Calculated properties

r²SCAN+U gives rhombohedral Al2 Ge1 Ni1 O6 in R3, no. 146 (temperature: 600 K) a median free path (heat carriers) of 30 nm, a median speed (heat carriers) of 4.9 km/s and a median lifetime (heat carriers) of 5.6 ps.

r²SCAN+U predicts that triclinic F2 Fe1 O8 P2 V1 in P-1, no. 2 (temperature: 600 K) has a median free path (heat carriers) of 7.5 nm, a median speed (heat carriers) of 3.4 km/s and a median lifetime (heat carriers) of 2.2 ps.

r2SCAN meta-GGA predicts that BaHfN2 in P4/nmm (at 300 K) has a median free path (heat carriers) of 14 nm, a median speed (heat carriers) of 2.2 km/s and a median lifetime (heat carriers) of 7.7 ps.

r²SCAN+rVV10 gives tetragonal As2 Ba1 Si1 in I-42d, no. 122 (temperature: 300 K) a median free path (heat carriers) of 12 nm, a median speed (heat carriers) of 2.0 km/s and a median lifetime (heat carriers) of 7.6 ps.

r2SCAN meta-GGA gives tetragonal Cu2MgO4 (copper magnesium oxide) in I4_1/a, no. 88 (temperature: 600 K) a median free path (heat carriers) of 10 nm, a median speed (heat carriers) of 3.5 km/s and a median lifetime (heat carriers) of 2.4 ps.

r2SCAN meta-GGA predicts that orthorhombic GaCrSe3 (gallium chromium selenide) in Pnma, no. 62 (temperature: 600 K) has a median free path (heat carriers) of 44 nm, a median speed (heat carriers) of 1.9 km/s and a median lifetime (heat carriers) of 22 ps.

r2SCAN meta-GGA gives Li2AgSbS4 in I-4 (at 300 K) a median free path (heat carriers) of 61 nm, a median speed (heat carriers) of 1.8 km/s and a median lifetime (heat carriers) of 30 ps.

r2SCAN meta-GGA gives Ba2HfSnO6 in Fm-3m (at 300 K) a median free path (heat carriers) of 19 nm, a median speed (heat carriers) of 2.9 km/s and a median lifetime (heat carriers) of 9.0 ps.

r²SCAN+U gives triclinic Ni1 O9 Se3 Sr2 in P-1, no. 2 (temperature: 300 K) a median free path (heat carriers) of 16 nm, a median speed (heat carriers) of 2.2 km/s and a median lifetime (heat carriers) of 6.0 ps.

r2SCAN meta-GGA gives orthorhombic La2MgZnS5 (lanthanum magnesium zinc sulfide) in Cmc2_1, no. 36 (temperature: 600 K) a median free path (heat carriers) of 17 nm, a median speed (heat carriers) of 2.7 km/s and a median lifetime (heat carriers) of 5.3 ps.

r²SCAN+rVV10 gives orthorhombic CsTmZnTe3 (cesium thulium zinc telluride) in Cmcm, no. 63 (temperature: 300 K) a median free path (heat carriers) of 17 nm, a median speed (heat carriers) of 1.4 km/s and a median lifetime (heat carriers) of 12 ps.

r²SCAN+U+rVV10 gives hexagonal MoBr3 (molybdenum bromide) in P6_3/mcm, no. 193 (temperature: 300 K) a median free path (heat carriers) of 16 nm, a median speed (heat carriers) of 2.2 km/s and a median lifetime (heat carriers) of 6.7 ps.